Simulation summary

Formula & Case & Functional & Remark & ε(+2/+1) − E$_{VBM}$, 4H-SiC [eV] \\
\hline
N on C's site with added H near the interface of nitrided SiO2 on the polar faces of 4H-SiC & 6.4 Å into 4H-SiC from interface 1, Si face (0001) of 4H-SiC against nitrided SiO$_{2}$ & TASK & one site in one model; a metastable level in HSE06; the passivant doesn't stay bonded at the defect; its depth differs with its charge; the same calculation in HSE06 missed its lab check & 1.66 \\